Task: estimate the optB86b-vdW result for Zn$_{12}$Sb$_{5}$As$_{3}$O$_{24}$ (P1) (remark: doubtful: it includes the strain energy of another functional's geometry).
Answer: formation energy -1.49 eV/atom

Q: What does DFT-r2SCAN give for CdHg$_{2}$SSe$_{2}$ (Cmc2$_{1}$)?
A: The formation energy is -0.42 eV/atom.

Q: What does DFT-HSE06 give for Rh3NiAl6 (P3m1) (remark: doubtful: it includes the strain energy of another functional's geometry)?
A: The formation energy is -0.92 eV/atom.

Q: What does DFT-r2SCAN give for WMn$_{2}$ (P6$_{3}$/mmc) (remark: doubtful: a missing or small moment may come from starting with too little spin, or none)?
A: The formation energy is 0.20 eV/atom.

Q: What does r2SCAN+SOC give for ordered Sr$_{2}$Au$_{3}$Al$_{0.5}$Ga$_{0.5}$ (Fmm2)?
A: The formation energy is -0.75 eV/atom.

Q: What does DFT-r2SCAN give for Ca$_{2}$Mg$_{5}$Y (I4/mmm)?
A: The formation energy is -0.07 eV/atom.

Q: What does DFT-PBEsol give for LaAlO$_{3}$ (LAO) (Imma)?
A: The formation energy is -3.45 eV/atom.
Measurements on La2Al2O6 (R-3c) find a formation enthalpy of -3588 kJ/mol (298 K).

Task: estimate the r2SCAN+rVV10 result for ordered AlP$_{0.8}$Sb$_{0.2}$ (I$\bar{4}$) (remark: doubtful: it includes the strain energy of another functional's geometry).
Answer: formation energy -0.60 eV/atom

Q: What does DFT-HSE06 give for OsGa2 (Fddd) (remark: doubtful: it includes the strain energy of another functional's geometry)?
A: The formation energy is -0.31 eV/atom.

Q: What does DFT (LDA) give for Ta2Mo5C3N4 (P-6m2) (remark: doubtful: it includes the strain energy of another functional's geometry)?
A: The formation energy is -0.58 eV/atom.

Task: estimate the DFT-PBEsol result for ZrCo$_{5}$NiSi$_{6}$ (Cmm2).
Answer: formation energy -0.69 eV/atom

Q: What does DFT-HSE06 give for BaCa$_{2}$Au$_{2}$ (Cmc2$_{1}$) (remark: doubtful: it includes the strain energy of another functional's geometry)?
A: The formation energy is -0.58 eV/atom.

Task: estimate the BEEF-vdW result for Ni$_{5}$PdC$_{2}$ (C2) (remark: doubtful: it includes the strain energy of another functional's geometry).
Answer: formation energy 0.13 eV/atom

Q: What does rev-vdW-DF2 give for SiSbSe3 (R-3)?
A: The formation energy is -0.33 eV/atom.

Q: What does rev-vdW-DF2 give for Pb$_{6}$TeSe$_{3}$Br$_{4}$ (P1) (remark: doubtful: it includes the strain energy of another functional's geometry)?
A: The formation energy is -0.76 eV/atom.

Q: What does DFT (LDA) give for TiCu$_{5}$Au$_{4}$ (C2/m) (remark: doubtful: it includes the strain energy of another functional's geometry)?
A: The formation energy is -0.10 eV/atom.

Task: estimate the SOGGA result for Mg$_{4}$Au$_{5}$Cu (P4/mmm) (remark: doubtful: it includes the strain energy of another functional's geometry).
Answer: formation energy -0.46 eV/atom

Task: estimate the SevenNet-0 (machine-learned potential) result for Ca$_{2}$Pd$_{3}$Pt$_{3}$Al$_{4}$ (Cmmm).
Answer: formation energy -0.96 eV/atom

Task: estimate the DFT (LDA) result for MnIr$_{3}$ (Pm$\bar{3}$m) (remark: doubtful: it includes the strain energy of another functional's geometry).
Answer: formation energy -0.08 eV/atom

Task: estimate the DFT-HSE06 result for LaCu$_{2}$GaSn (P4/nmm) (remark: doubtful: it includes the strain energy of another functional's geometry).
Answer: formation energy -0.54 eV/atom

Task: estimate the DFT-r2SCAN result for In$_{5}$AlAs$_{4}$Sb$_{2}$ (Pm).
Answer: formation energy -0.34 eV/atom

Q: What does r2SCAN+SOC give for MgIrRhAl (F$\bar{4}$3m) (remark: doubtful: it includes the strain energy of another functional's geometry)?
A: The formation energy is -0.81 eV/atom.

Task: estimate the r2SCAN+SOC result for SrAu$_{5}$Zn (I$\bar{4}$m2) (remark: doubtful: it includes the strain energy of another functional's geometry).
Answer: formation energy -0.45 eV/atom

Q: What does BLYP give for NiAg$_{2}$Ir$_{4}$ (Cm) (remark: doubtful: it includes the strain energy of another functional's geometry)?
A: The formation energy is 0.42 eV/atom.